N_S substitutional impurity in unsupported 2D penta-PdS2 by HSE06 (remark: such sites, shapes and spins missed their lab check) -> μ_spin, net, at charge +1 0.0 Bohr magnetons, shortest N–S bond length, charge state +1 1.55 angstrom, N Bader charge, charge state +1 -1.18 e, μ_spin, net, at charge 0 1 Bohr magnetons, shortest N–S bond length, charge state 0 1.63 angstrom, N Bader charge, charge state 0 -1.08 e
neutral F atom interacting with a neutral Si atom in vacuum, lowest electronic state found, classical scattering by the repulsive part of the potential, F striking Si at rest, by laboratory energy by scalar-relativistic r2SCAN (remark: not checked against measurements) -> Sn(E = 168 eV) 167 eV Å², Sn(E = 503 eV) 283 eV Å², Sn(E = 1676 eV) 385 eV Å², Sn(E = 5029 eV) 462 eV Å²
AlMe2Cl adsorbed on hydroxylated anatase TiO2(001), with 4.7 terminal OH per nm², coverage 0.78 per nm², intact by r2SCAN+rVV10 (remark: not checked against measurements; the real surface's reconstruction is left out; counts from the monomer, though the vapour can be largely dimers; at best metastable, as a reacted form is lower in r2SCAN+rVV10) -> adsorbate binding energy Eb (more negative = stronger binding) -1.67 eV
Al at the Σ9 symmetric tilt boundary with GB plane (114) and tilt axis [1-10] in bcc Mo, one solute atom per 0.84 nm² by RPBE (remark: the same calculation in r2SCAN missed its lab check) -> E_seg,min (from a bulk Mo substitutional site, negative if bound) -0.36 eV
Sc-substituted wurtzite AlN (16.7% cation-site substitution), (0001) film at -3% biaxial strain, one quasi-random Al40Sc8N48 cell, uniform polarization reversal through the layered hexagonal structure by r²SCAN -> half of the polarisation reversal 2P_s along the c-axis 139.5 μC/cm²
H/Ge(111) at a coverage of one H on every top-layer Ge atom, etch step (*Ge)SiH2F + H2O(g) → *GeH + SiH2F(OH)(g) (H2O breaking the last Si-Ge back bond), 1.25 nm² cell by r2SCAN+rVV10 (remark: not checked against measurements) -> initial-state adsorption energy Ead (negative for binding) -0.32 eV, reaction energy ΔEr (free reactants → free products) -0.75 eV, reaction energy from separated reactants to adsorbed products -0.95 eV, desorption energy of the gas-phase product 0.20 eV
gas-phase reaction Mo(OiPr)4 → MoH(OiPr)3 + Me2CO by ωB97M-V//PBE0-D3(BJ) (remark: not checked against measurements; a ground state's spin is unsure) -> one-step enthalpic barrier at 298 K 113.0 kJ/mol, single-step barrier height in Gibbs free energy at 298 K and 1 bar 116 kJ/mol, single-step barrier height in Gibbs free energy at 500 K and 1 bar 117 kJ/mol, single-step barrier height in Gibbs free energy at 700 K and 1 bar 117 kJ/mol
bare TiN(100), reaction SiMe(NMe2)3 → C7H20N3Si* + H* (by C-H scission, with the H going to the surface's N; SiMe(NMe2)3 = tris(dimethylamino)(methyl)silane), 1.16 nm² cell, gas at 10 Pa by transition-state theory on rev-vdW-DF2//r2SCAN+rVV10 (remark: this method missed its lab check on sticking probabilities; the product can fall back, so it assumes a further step that takes 1 s; with estimated vibrations) -> log10 of the net rate per site in s⁻¹ at 150 °C, ignoring competing reactions -18.2, log10 of the net rate per site in s⁻¹ at 250 °C, ignoring competing reactions -18.3, log10 of the net rate per site in s⁻¹ at 350 °C, ignoring competing reactions -18.3, log10 of the net rate per site in s⁻¹ at 450 °C, ignoring competing reactions -18.3
Ga-Zn-O in the amorphous phase (Ga:Zn at. ratio 1:5), O atom (neighbours Ga at 1.80 Å (which has 4 O), Ga at 1.82 Å (4 O), Zn at 1.96 Å (4 O)), defect-free, quenched sample 1 by r2SCAN ΔSCF (remark: not checked against measurements; a learned potential made the glass) -> O 1s XPS binding energy shift vs. the mean over O atoms in the defect-free film 0.49 eV
decomposition of chemisorbed or physisorbed CH3CCHC(CH3)O to surface-bound CH3CCHCCH3 and O on Al/Ni-terminated NiAl(110) by r2SCAN+rVV10//rev-vdW-DF2 (remark: the same calculation in rev-vdW-DF2 missed its lab check) -> ETS − EIS, with the adsorbed reactant as initial state 0.35 eV
IrO(Me-amd)* decomposition to IrO* and Me-amd* on Ir(111), Me-amd: N,N'-dimethylacetamidinate by r2SCAN+rVV10//rev-vdW-DF2 (remark: this method puts whole depositions too far uphill) -> reaction energy with each species adsorbed separately -0.45 eV
molecular O2 trapped interstitially in an amorphous In/Ga/Zn oxide, In:Ga:Zn = 1:1:4, at a site beside a void where it rests at charge 0 as a triplet O2 molecule, with O bonded to no metal, and O bonded to Zn at 2.30 Å by DD-PBE0 (remark: a learned potential made the glass; not checked against measurements, and a related check on crystals missed; one site in one model; includes a lasting rearrangement of the glass) -> effective correlation energy U_eff 0.28 eV